Mg-Pd-Ga compound Mg6Pd2Ga (Immm, #71)
functional: r2SCAN
Pd 4d partial density of states at the Fermi level per eV per Pd atom: 0.11
Ga 4s partial density of states at the Fermi level per eV per Ga atom: 0.050
Ga 4p partial density of states at the Fermi level per eV per Ga atom: 0.49